DFT results

compound  symmetry  case  functional  remark  overall reaction energy per atom removed [eV]
(001) SnF4  -  reaction Sn* + 4 F* + 2 PMe3(g) → Sn vacancy + SnF4(PMe3)2(g) at a top Sn atom (originally bonded to 6 F), 1.65 nm² cell  RPBE//r2SCAN+rVV10  not checked against measurements  -0.19
Cu bulk  Fm-3m  etch reaction Cu(s) + Hhfac(g) → Cu(hfac)(g) + 0.5 H2(g)  rev-vdW-DF2//r2SCAN+rVV10  only r2SCAN+rVV10 has a lab check's verdict  2.04
amorphous form of AlOF  -  reaction Al* + 3 F* + CO(g) → Al vacancy + AlF3(CO)(g) at a top Al atom (originally bonded to 4 F and 2 O), in a rebuilt form of the surface, 1.39 nm² cell  rev-vdW-DF2//r2SCAN+rVV10  not checked against measurements; one site of one small amorphous model  4.03
(100) AgCl  -  reaction Ag* + Cl* + HNMe2(g) → Ag vacancy + Ag(NMe2)(g) + HCl(g) at a top Ag atom (originally bonded to 4 Cl), 1.81 nm² cell  rev-vdW-DF2//r2SCAN+rVV10  r2SCAN+rVV10 missed its lab check on which materials etch; the whole slab distorted, so it may not be the real surface  3.82
(0001) LaF3  -  reaction La* + 3 F* + 2 H(Me2amd)(g) → La vacancy + LaF(Me2amd)2(g) + 2 HF(g) (Me2amd = N,N'-dimethylacetamidinate) at a top La atom (originally bonded to 9 F), 1.33 nm² cell  rev-vdW-DF2//r2SCAN+rVV10  r2SCAN+rVV10 missed its lab check on which materials etch  6.36
bare bixbyite In2O3(111)  -  reaction In* + 3 iPrOH(g) → In vacancy holding 3 H + In(OiPr)3(g) at a top In atom (originally bonded to 5 O), 1.78 nm² cell  rev-vdW-DF2//r2SCAN+rVV10  r2SCAN+rVV10 missed its lab check on which materials etch  1.20
fluorinated monoclinic ZrO2(-111) surface at a F coverage of 18.0 nm⁻²  -  reaction Zr* + 4 F* + 4 HI(g) → Zr vacancy + ZrI4(g) + 4 HF(g) at a top Zr atom (originally bonded to already come out onto the surface, 6.4 Å from its site, and has 6 F), in a rebuilt form of the surface, 1.33 nm² cell  ωB97M-V//r2SCAN+rVV10  r2SCAN+rVV10 missed its lab check on which materials etch; the surface has many rebuilt forms, and lower ones may exist; the surface is metastable, as it has a lower form  3.92
CoCl2(10-14)  -  reaction Co* + 2 Cl* + CH4(g) → Co vacancy + CoCl(CH3)(g) + HCl(g) at a top Co atom (originally bonded to 5 Cl), 1.49 nm² cell  RPBE//r2SCAN+rVV10  r2SCAN+rVV10 missed its lab check on which materials etch  2.74